Computed values

* gas-phase formation of YCl₂I and HCl from YCl₃ and HI by protonolysis: ωB97X-D3(BJ) d(Y–I) of the new bond in the first product 2.77 Å, Mayer bond order of the new Y-I bond in the first product 1.07, Hirshfeld atomic charge of yttrium in product 1 0.80 e, H-Cl distance (new bond, second product) 1.28 Å, Mayer bond order of the new H-Cl bond in the second product 0.99